{"formula": "Be2SnGePAs3", "sg": "P1", "xc": "hybrid DFT (HSE06)", "density ρ [g cm⁻³]": 4.768, "mean nearest-neighbour (NN) spacing [Å]": 2.271, "a-axis lattice constant [Å]": 5.440, "b-axis lattice constant [Å]": 5.443, "c [Å]": 6.682, "average nearest-neighbor distance at the 4-coordinate Ge site [Å]": 2.423}